Calculated properties

Compound & System & Functional & Remark & Result \\
\hline
a free-standing (011) film of 8 cation layers cut from polar orthorhombic (Pca21) Hf0.5Zr0.5O2 & polar axis c, Hf and Zr in alternate planes, with 3 HF taken up on each face per 37 Å² cell & one-shot HSE06 on r2SCAN+rVV10 orbitals and geometries & not checked against measurements; sensitive to the arrangement of H; the k-mesh can miss a band edge & electron affinity (from the bulk band edge, polarization's positive face) 1.82 eV; electron affinity (from the bulk band edge, polarization's negative face) 3.40 eV \\
unsupported (101) nanosheet comprising 3 cationic layers of t-HfO2 (P42/nmc) & indexed on a 3.6 × 3.6 × 5.2 Å cell, with 4 × (O replaced by 2 F) on each face per 45 Å² cell & r2SCAN+rVV10 & not checked against measurements; it may have no barrier to the lower form; only metastable; the k-mesh can miss a band edge & electron affinity (from the bulk band edge, mean of both faces) 5.38 eV \\
vacuum-separated ZrO2 (010) slab containing 8 cation planes and constructed from the non-centrosymmetric orthorhombic structure (space group Pca2_1) & polar axis c, with 2 × (O replaced by 2 F) on each face per 27 Å² cell & HSE06 on r2SCAN+rVV10 geometries & not checked against measurements; the k-mesh can miss a band edge & electron affinity (from the bulk band edge, mean of both faces) 3.15 eV \\
a free-standing (001) film of 6 cation layers cut from brookite (Pbca) TiO2 & indexed on a 9.2 × 5.4 × 5.1 Å cell, at -2% biaxial strain, bare & one-shot HSE06 on r2SCAN+rVV10 orbitals and geometries & not checked against measurements; one-shot gaps come out too wide in this compound; the k-mesh can miss a band edge & electron affinity (from the bulk band edge, mean of both faces) 4.01 eV \\